[transition-state theory on HSE06-D3(BJ)//r²SCAN+rVV10] Si(001)-(2×1):Cl, reaction GeH4(g) + Cl* → GeH3* + HCl(g) (exchange with a surface group; the two bonds swap partners) at a surface Ge atom next to Si, 2.36 nm² cell (remark: not checked against measurements): log10 of the number of barrier crossings per second per free site from the gas at 1 Torr, 400 °C = -7.0, log10 of the number of barrier crossings per second per free site from the gas at 1 Torr, 600 °C = -4.6, log10 of the number of barrier crossings per second per free site from the gas at 1 Torr, 800 °C = -3.1, log10 of the number of barrier crossings per second per free site from the gas at 1 Torr, 1000 °C = -2.0
[scalar-relativistic r²SCAN] isolated neutral B–I diatomic system, lowest electronic state found, spin-unrestricted: net number of unpaired spins at a separation of 0.5 Å = 2, net number of unpaired spins at a separation of 0.6 Å = 2, net number of unpaired spins at a separation of 0.7 Å = 2, net number of unpaired spins at a separation of 0.8 Å = 2, net number of unpaired spins at a separation of 0.9 Å = 2, net number of unpaired spins at a separation of 1 Å = 2
[transition-state theory on ωB97M-V//PBE0-D3(BJ)] the gas-phase reaction Nb(NtBu)(NMe2)3 → Nb(NtBu)H(NMe2)2 + MeN=CH2 (remark: not checked against measurements; the saddle lies below the separated products): log10 of the high-pressure-limit rate constant in s⁻¹ at 200 °C = -6.5, log10 of the high-pressure-limit rate constant in s⁻¹ at 300 °C = -3.0, log10 of the high-pressure-limit rate constant in s⁻¹ at 400 °C = -0.5
[r²SCAN-D4//ωB97X-D3(BJ)] gas-phase ion-pair formation e⁻ + iPrCp → C5H4⁻ (SMILES [C]1C=CC=C1) + iPr⁺ + e⁻, parent molecule: isopropylcyclopentadienyl radical (remark: not checked against measurements): thermochemical onset at 0 K = 9.75 eV
[rev-vdW-DF2] the reaction TiCpCl2* → TiCl2* + (Cp)* on Al-terminated Al3Ti(110) (remark: this method puts whole depositions too far uphill): ΔE_rxn (species adsorbed separately) = 0.80 eV
[HSE] HfO2 [Pca2_1], interstitial Ti atom (Ti_i), in the lowest form on its migration path (remark: not checked against measurements): minimum principal component of the elastic dipole tensor, charge state +4, Fermi level at the valence band maximum (positive for expansion) = 18.6 eV, intermediate principal value of the elastic dipole tensor (positive = expansive) for charge state +4, Fermi level at the VBM = 29.4 eV, highest principal component of the elastic dipole tensor, P_max (charge state +4, Fermi level at the valence band maximum, positive for expansion of the host) = 52.2 eV
[HSE06 on r²SCAN geometries] amorphous Ga2O3 (a-Ga2O3), Ga atom (neighbours O at 1.87, 1.88 and 1.97 Å; H at 1.57 Å; nearest metal Ga at 3.07 Å; 1.57 Å from the defect) at interstitial H (charge -1; as H on metal; nearest metals Ga at 1.6 Å, Ga at 2.2 Å, Ga at 2.5 Å, Ga at 2.6 Å and Ga at 3.2 Å) (remark: such values missed their lab check; a learned potential made the glass; usually not the lowest form at this charge; includes a lasting rearrangement of the glass): ⁷¹Ga quadrupole coupling constant (C_Q) = 25.5 MHz, asymmetry parameter η of the electric field gradient tensor = 0.06
[HSE06 on r²SCAN geometries] amorphous 2:1:1 indium-gallium-zinc oxide, In atom (bonded to 5 O; to 6 O without the defect; 3.28 Å from the defect) at interstitial H (charge -1; as H on metal; nearest metals Ga at 1.5 Å, In at 2.3 Å, In at 2.9 Å, In at 3.1 Å and In at 3.3 Å) (remark: such values missed their lab check, which had only other elements; a learned potential made the glass; usually not the lowest form at this charge; includes a lasting rearrangement of the glass): ¹¹⁵In quadrupolar coupling constant C_Q = -206 MHz
[LDA on r²SCAN+rVV10 geometries] vacuum-separated Hf0.5Zr0.5O2 (100) slab containing 4 cation planes and constructed from the antipolar orthorhombic structure (space group Pbca), indexed on a 10.0 × 5.2 × 5.1 Å cell, Hf and Zr in alternate planes, bare (remark: not checked against measurements): surface energy (mean of both faces) = 2.04 J m⁻², energy above the bulk monoclinic (P21/c) polymorph = 872.9 meV per cation, parent bulk phase energy with the monoclinic (P21/c) bulk set to zero = 26.8 meV per cation, absolute electrostatic potential energy difference between the vacuum regions on either side of the slab = 0.00 eV
[r²SCAN+rVV10] initially bare cubic TaN(100), after adsorbing 20.8 O per nm², 0.77 nm² cell (remark: a rebuilt layer, which a real surface needn't reach; r2SCAN+rVV10's magnetism here may be an artefact; the slab may be too thin; the starting surface has a lower form): N_broken (back bonds, per cell) = 30
[r²SCAN on HSE06 geometries] Ge-I, vacancy (V_Ge), at the measured lattice, charge -1, spin 1/2, about Cs symmetry, nucleus: Ge with 4 Ge at 2.45 to 2.49 Å, 2.49 Å from the atom with the most spin (remark: probably depends on the cell's size; sensitive to the k-mesh; the isotropic part lacks core polarization): ⁷³Ge isotropic HF parameter a = -8.75 MHz, ⁷³Ge anisotropic hf coupling A_aniso (A∥ = A_iso + 2A_aniso) = -1.20 MHz
[ωB97M-V//ωB97X-D3(BJ)] the gas-phase dissociation MgH(OH)⁺ (rearranged) → Mg(OH)⁺ + H (remark: not checked against measurements): dissociation energy (T = 0 K) = 3.09 eV
[HSE] ZrTi2O [Cmmm], r2SCAN structure, axes c < a < b: specific Sharvin conductance, (111) plane = 0.449 ×10¹⁵ S/m²
[GGA-PBEsol] Si(100)-(2×1)-H phase with all dimers doubly occupied as H–Si–Si–H, band of the rock of CH3 bonded to C (mixed with the C-C stretch of CH2 bonded to C and Si; C-C stretch of CH3 bonded to C; the higher in wavenumber of 2 such; one mode per cell) at the reacting site after the step Si-H* + Si(nPr)(OMe)3 → Si-Si(nPr)(OMe)2* + MeOH, 1.2 nm² cell (remark: not checked against measurements; the product may have lower forms; rough, from few k-points): integrated IR absorption intensity per cell, summed over both in-plane polarisations = 1.5 km/mol
[harmonic transition-state theory on rev-vdW-DF2] the reaction CHNC* → CH* + CN* on Ni-terminated δ-Ni2Si(100) (axes b < a < c) (remark: this method missed its lab check on barriers): base-10 logarithm of the forward reaction rate constant in s⁻¹ at 200 °C = 5.5, base-10 logarithm of the forward reaction rate constant in s⁻¹ at 300 °C = 6.9, base-10 logarithm of the forward reaction rate constant in s⁻¹ at 400 °C = 7.8, log10 of the reverse reaction rate per site in s⁻¹ at unit coverages and 300 °C = 2.0
[PBEsol (partly with r²SCAN force constants) + T-matrix and Boltzmann transport] zinc-blende GaSb [F-43m], substitutional P on the Sb site (P_Sb), neutral (remark: the same calculation in r2SCAN missed its lab check; the host's gap nearly or wholly closes in this functional): defect density required to reduce the lattice thermal conductivity by 10% at 300 K = 2.4e+19 cm⁻³, defect density required to reduce the lattice thermal conductivity by 50% at 300 K = 3.5e+20 cm⁻³
[r²SCAN] amorphous In-Ga mixed oxide with a molar In-to-Ga ratio of 1:2, In atom (neighbours O at 2.14, 2.17, 2.18, 2.19, 2.24 and 2.32 Å; nearest metal Ga at 3.10 Å; 4.77 Å from the defect) at an O vacancy holding one H (charge 0; as H on metal; the missing O was bonded to 2 In and 1 Ga; nearest metals Ga at 1.6 Å, In at 2.2 Å, In at 2.7 Å, Ga at 3.1 Å and Ga at 3.4 Å) (remark: a learned potential made the glass; this form is never the stable one in HSE06): s-orbital spin population in the atom's PAW sphere = 0.003 electrons, np↑ − np↓ within the atomic PAW sphere = 0.002 electrons, d contribution to the atomic spin moment inside the PAW sphere = 0.001 electrons
[r²SCAN-D4//ωB97X-D3(BJ)] the gas-phase dissociation CoCp(C2H4) → CoCp + C2H4 (remark: not checked against measurements): bond dissociation energy D_0 = 2.22 eV
[LC-ωPBE-D3(BJ)/SMD//B3LYP-D4 with no outer waters] aqueous complexation reaction [ZrF3(H2O)5]⁺ + F⁻ = [ZrF4(H2O)4]⁰ + H2O (remark: the same calculation in ωB97M-V/SMD missed its lab check; the method's mean absolute error on like measurements is 8.8 log units): binding constant expressed as log10 K at 25 °C = 20.9
[r²SCAN+rVV10] α-cristobalite SiO2(101) with 4.9 single Si-OH groups per nm², reaction O-Si(SiCl3)Cl2* + H2O → O-Si(SiCl3)Cl(OH)* + HCl (co-reactant's ligand exchange; following O-H* + Si2Cl6 → O-Si(SiCl3)Cl2* + HCl; the grafted Si is bonded to one O of the surface; SiCl3 = trichlorosilyl), 1.63 nm² cell: zero-point vibrational energy (ZPVE) correction to the barrier height, measured from the adsorbed state = 0.01 eV, zero-point energy correction to the transition-state energy relative to the separated reactants = 0.10 eV, change in the pre-reaction adsorption energy on including ZPE = 0.10 eV, ΔZPE of reaction (separated reactants → separated products) = -0.03 eV
[PBE0-D3(BJ) on r²SCAN+rVV10 geometries] BPSG oxide with atomic ratios B/Si = 3/14 and P/Si = 2/14 (simulation cell Si28B6P4O75), one Xe atom, at one cell's bottleneck, in a ring of 5 Si, 2 B and 7 O atoms, centred 2.01 Å from the nearest atom of the undisturbed glass, closest contact Xe to O 2.71 Å (remark: not checked against measurements; the glass is a bond-switching model; bonds of the glass change; counted from a lower form of the glass): activation energy for permeation, from the gas phase to the top of the easiest path through the glass = 3.35 eV, diffusion barrier (highest point on the lowest-barrier path through the glass, relative to the lowest-energy site) = 3.48 eV
[r²SCAN+rVV10] In-doped layered hexagonal AlN (16.7% of cation sites, layers held flat), clamped to the wurtzite phase's (0001) plane at +3% biaxial strain, one quasi-random Al40In8N48 cell: effective coordination number (ECN) of Al = 3.8, mean Al bond length = 1.891 Å, effective coordination number (ECN) of In = 4.4, mean In bond length = 2.109 Å, effective coordination number (ECN) of N = 3.7, mean N bond length = 1.913 Å
[rev-vdW-DF2] the reaction SiH2N(CH3)2* → SiHN(CH3)2* + H* on Mo(110): stretched Si-H bond length in the TS geometry (bond breaking) = 2.06 Å, magnitude of the TS imaginary frequency with the slab atoms held fixed = 518 cm^-1, q_Bader(ads) at the TS = -0.57 e, ZPE difference between transition state and initial state = -0.08 eV
[r²SCAN] amorphous 3:2:1 indium-gallium-zinc oxide, O atom (bonded to 4 In; 2.77 Å from the defect) at interstitial H (charge +1; as a hydroxyl; nearest metals Ga at 2.4 Å, In at 2.6 Å, In at 2.9 Å, In at 2.9 Å and In at 3.1 Å) (remark: not checked against measurements; a learned potential made the glass; includes a lasting rearrangement of the glass; without the cell's charged background, about 0.2 eV higher per unit of positive charge; with the core hole its sign may differ): ΔEB(O 1s, initial state) with respect to the pristine-film O average = -0.48 eV, initial-state O 1s core-level binding energy shift relative to the same atom in the defect-free structure = -0.02 eV
[ωB97X-D3(BJ)] reactant complex of the gas-phase protolysis Pt(acac)2 + HCOOH → Pt(HCOO)(acac) + Hacac, singlet; Hacac: acetylacetone (enol), acac: acetylacetonate: H-O internuclear distance for the bond formed in going from reactants to products = 1.85 Å, Mayer bond index of the H-O bond that the reaction creates = 0.04
[PBE0-D3(BJ)//ωB97X-D3(BJ)] gas-phase dissociative ionization e⁻ + InH(NMe2) → InH⁺ + NMe2 + 2 e⁻ (remark: not checked against measurements): thermochemical onset at 0 K = 8.97 eV
[BEEF-vdW on rescaled rev-vdW-DF2 geometries] (111) face of platinum with one phosphorus atom incorporated substitutionally in its first atomic layer, P relaxes off the site (remark: the same calculation in rev-vdW-DF2 missed its lab check on pure metals): substitution energy of P for Pt (P referenced to gas-phase PH3 minus 3/2 H2, Pt to solid Pt) = -0.89 eV, solute segregation energy (zero at the corresponding site 4.6 Å deep, negative where this site is more stable) = -0.56 eV
[PBEsol ΔSCF on r²SCAN+rVV10 geometries] amorphous Si3N4 with 4.3 NH2 and 4.3 NH per nm², C atom (bonded to 2 H, N and C) of intact adsorbed BuNH2, coverage 0.86 per nm² (remark: its lab check passed, but had no case like this; one small patch, and a learned potential made the glass; the surface is metastable, as it has a lower form; a bond of the surface opens): carbon 1s ionisation energy referred to the adsorbate-free surface's vacuum level after calibration against a single measured line = 290.95 eV
[GGA-PBEsol] In cluster with 3 atoms on Al(111), unreacted with the surface (remark: the same calculation in r2SCAN+rVV10 missed its lab check): energy of the heaped or upright form less the flat-lying form = 0.84 eV
[harmonic transition-state theory on r²SCAN+rVV10//rev-vdW-DF2] CH4(a) → CH3(a) + H(a) on the Ru(0001) facet (remark: the same calculation in rev-vdW-DF2 missed its lab check on barriers): base-10 logarithm of the forward reaction rate constant in s⁻¹ at 200 °C = 6.1, base-10 logarithm of the forward reaction rate constant in s⁻¹ at 300 °C = 6.9, base-10 logarithm of the forward reaction rate constant in s⁻¹ at 400 °C = 7.6, log10 of the reverse reaction rate per site in s⁻¹ at unit coverages and 300 °C = 3.1, log10 of the reaction probability per gas-surface collision at 300 °C = -4.0
[r²SCAN+rVV10] lanthanum-doped wurtzite AlN, 16.7% of cation sites, column-ordered along the c direction, stress-free, Al40La8N48 cell, single domain (remark: this method missed its lab check): piezoelectric strain constant d33 = 3.5 pm/V, piezoelectric strain constant d31 = -1.9 pm/V, piezoelectric strain constant d15 = -6.6 pm/V, film piezoelectric modulus d33,f under substrate clamping, along c = 2.46 pm/V
[B3LYP-D4/C-PCM] INT2 for Si–N bond cleavage in Si(OH)3-NHSi(CH3)3 (SiCN cluster model) by aqueous OH⁻, 3 further explicit waters, etchant at 1 mol/L, associative path; at this point: adduct: Si(central)–N(leaving) bond length = 2.036 Å